compound & space group & functional & remark & result \\
\hline
GdAl4 & Imma & r2SCAN meta-GGA & - & largest local moment 7.16 μB; saturation magnetization 0.00 T; absolute spin polarisation at the Fermi level 0.0 %; lowest energy among non-FM spin configurations, referenced to FM -34 meV per magnetic atom \\
B7 Fe1 Ti4 & Pmm2, No. 25 & r2SCAN meta-GGA & the magnetic order is undecided & largest local moment 1.54 μB; saturation magnetization 0.00 T; absolute spin polarisation at the Fermi level 0.0 %; lowest energy among non-FM spin configurations, referenced to FM -2 meV per magnetic atom \\
Ce1 Ni3 Te6 & R-3, No. 148 & r2SCAN meta-GGA & - & largest local moment 1.05 μB; saturation magnetization 0.00 T; absolute spin polarisation at the Fermi level 0.0 %; lowest energy among non-FM spin configurations, referenced to FM -11 meV per magnetic atom \\
H2 K2 Mn1 N2 & Ibam, No. 72 & r2SCAN meta-GGA & - & largest local moment 3.76 μB; saturation magnetization 0.00 T; lowest energy among non-FM spin configurations, referenced to FM -322 meV per magnetic atom \\